According to PBE, anatase titanium(IV) oxide (space group No. 141) has a lowest q = 0 optical phonon frequency ν_opt (minus sign if imaginary) of 106.8 cm^-1.

According to SevenNet-0 (machine-learned potential), NaBiTi2O6 (space group I-42m) has a lowest q = 0 optical phonon frequency ν_opt (minus sign if imaginary) of -162.0 cm^-1.

At the PET-OMat-S (machine-learned potential) level, NiAs-type manganese monoselenide (-1% (0001) biaxial strain) shows a lowest q = 0 optical phonon frequency ν_opt (minus sign if imaginary) of 130.6 cm^-1.

At the PBEsol level, tetragonal ordered Hf0.5Zr0.5O2 (space group No. 115) (+1% axial strain in the [110] direction) shows a lowest q = 0 optical phonon frequency ν_opt (minus sign if imaginary) of 86.30 cm^-1 and an orientationally averaged electronic relative permittivity ε_r,∞ of 5.370.

According to LDA, trigonal TiSnS4 (space group No. 164) (-1.6% (0001) biaxial strain) has a lowest q = 0 optical phonon frequency ν_opt (minus sign if imaginary) of 34.77 cm^-1.

At the PET-MAD-S 1.6 (machine-learned potential) level, trigonal B2Al4NAs5 (space group No. 156) shows a lowest q = 0 optical phonon frequency ν_opt (minus sign if imaginary) of -343.8 cm^-1.

According to r2SCAN, cubic LaAlO3 (space group Pm-3m) has a lowest q = 0 optical phonon frequency ν_opt (minus sign if imaginary) of 156.7 cm^-1.

At the PBEsol level, tetragonal AgPdSn (space group No. 139) shows a lowest q = 0 optical phonon frequency ν_opt (minus sign if imaginary) of 68.13 cm^-1.

At the MEAM (force field) level, trigonal Fe2Mn (space group No. 164) (remark: not the ground state) shows a lowest q = 0 optical phonon frequency ν_opt (minus sign if imaginary) of 88.53 cm^-1.

According to MACE-MPA-0 (machine-learned potential), tetragonal InSnTe2 (space group No. 123) (-1% (001) biaxial strain) has a lowest q = 0 optical phonon frequency ν_opt (minus sign if imaginary) of 25.59 cm^-1.

At the PBE level, orthorhombic InAl2PAs2 (space group No. 44) shows a lowest q = 0 optical phonon frequency ν_opt (minus sign if imaginary) of 76.55 cm^-1.

According to PET-OMAD-S (machine-learned potential), rhombohedral BeHg2Mg2Te5 (space group No. 160) has a lowest q = 0 optical phonon frequency ν_opt (minus sign if imaginary) of 14.55 cm^-1.

At the PBE level, TaNi2 (space group I4/mmm) (+2.25% biaxial strain in the (100) plane) shows a lowest q = 0 optical phonon frequency ν_opt (minus sign if imaginary) of 163.1 cm^-1.

At the r2SCAN level, a sheet of GaS (remark: doubtful) shows a lowest q = 0 optical phonon frequency ν_opt (minus sign if imaginary) of 72.90 cm^-1.

According to PBE, SnCdTeSe (space group C2) has a lowest q = 0 optical phonon frequency ν_opt (minus sign if imaginary) of 33.00 cm^-1.

At the PBE level, wurtzite cadmium(II) selenide (space group No. 186) shows a lowest q = 0 optical phonon frequency ν_opt (minus sign if imaginary) of 35.43 cm^-1.